* NaCl-type TmN(100)/cubic Rb2TeCl6(100) stack: r²SCAN+rVV10 with HSE06 band edges (remark: 4f levels left out) barrier height for holes going from TmN to Rb2TeCl6 2.10 eV, barrier height for electrons going from Rb2TeCl6 to TmN -0.04 eV
* trigonal SrMg2N2(0001)/orthorhombic Zn2SnO4(101) [spinel (111)] stack: r²SCAN+rVV10 with HSE06 band edges barrier height for holes going from SrMg2N2 to Zn2SnO4 2.61 eV, barrier height for electrons going from Zn2SnO4 to SrMg2N2 2.74 eV
* rhombohedral LaAlO3(0001)/rhombohedral MgAl2Se4(0001) stack: r²SCAN+rVV10 with HSE06 band edges barrier height for holes going from LaAlO3 to MgAl2Se4 -1.47 eV, barrier height for electrons going from MgAl2Se4 to LaAlO3 1.82 eV
* Cmce KO(010) on I4/mmm Ba3In2O6(001): r²SCAN+rVV10 with HSE06 band edges barrier height for holes going from KO to Ba3In2O6 0.34 eV, barrier height for electrons going from Ba3In2O6 to KO 2.46 eV